Simulation summary

r2SCAN predicts that RuSe2 (P42/mnm) (remark: doubtful) has a mass density of 7.058 g/cm^3. In the lab, RuSe2 (pyrite, Pa-3) shows a density of 8.25 g/cm³.